Calculated properties

compound & symmetry & case & functional & remark & result & lab value \\
\hline
Sr & Im-3m & - & DFT (PBE) & - & bulk modulus 12 GPa & Sr (fcc, Fm-3m): bulk modulus 12 GPa \\
HfSn2Se6 & No. 12 & two-dimensional structure, 1 layer & PBE0@PBE & - & conduction band minimum below the vacuum level 5.01 eV & - \\
HfZrN2 & No. 187 & (11-20)-oriented surface, 9.5 Å film & DFT (PBE) & - & average nearest-neighbour interatomic distance 2.186 angstrom; separation of the film's two opposite outermost atomic planes 7.928 angstrom; minimum distance between any two atoms 2.072 angstrom & - \\
Zn2VAsO7 & No. 8 & nitrogen dopant on an oxygen site (N_O) (site 3 of 5), 1 in 21 & DFT (PBEsol) & - & unit-cell parameter a 6.492 angstrom; cell parameter along the b axis 8.555 angstrom; c lattice constant 4.940 angstrom; mean nearest-neighbor distance dNN of the dopant site 1.818 angstrom; volumetric strain based on volume per atom 0.949 % & - \\
Ba2TiNbS6 & P-3m1 & - & DFT-LDA & - & E_f -1.76 eV/atom & - \\
rocksalt hafnium mononitride & - & (001)-oriented surface, 6.8 Å film & SevenNet-l3i5 (machine-learned potential) & - & surface energy σ 1.38 J m-2 & - \\
AgCuI2 & No. 156 & (11-20)-oriented surface, 6.5 Å film & DFT (PBE) & doubtful: it includes the strain energy of another functional's geometry & surface energy σ 0.02 J m-2 & - \\
PbSn4SeTe4 & No. 139 & - & DFT (PBE) & - & bulk modulus 45 GPa & - \\
Bi2Pd & I4/mmm & neutral Bi vacancy, under -1.2% of biaxial strain in the (001) plane, 27-atom cell, Bi-rich & r²SCAN+SOC & doubtful: it includes the strain energy of another functional's geometry & ΔEf -0.35 eV & - \\
OsRuAl4 & No. 12 & - & DFT (PBEsol) & without LO-TO splitting & maximum zone-center phonon frequency (no LO-TO splitting) 460 cm^-1 & - \\
Sn2Si5Ge7 & No. 8 & - & DFT-LDA & - & calculated gap between the highest occupied and lowest unoccupied levels 0.000 eV & - \\
NaZn2Ga2 & I4/mmm & (100) surface, 7.9 Å film & DFT (PBEsol) & - & density of states within about 0.2 eV of the Fermi energy 0.478 states/eV per atom & - \\